Simulation summary

According to r2SCAN on HSE06 geometries, Al substituting for Si adjacent to Be substituting for Si in 4H-SiC (4H polytype, charge -1, spin 1, on the hexagonal site of Si and the hexagonal site of Si, about C1 symmetry, nucleus: Si with 4 C at 1.84 to 1.90 Å, 1.87 Å from the atom with the most spin) (remark: the ground state is unsure; the isotropic part lacks core polarization) has a Fermi-contact hyperfine coupling a for silicon-29 of 12.3 MHz and an anisotropic ²⁹Si hyperfine constant b (A∥ = a + 2b) of -0.45 MHz.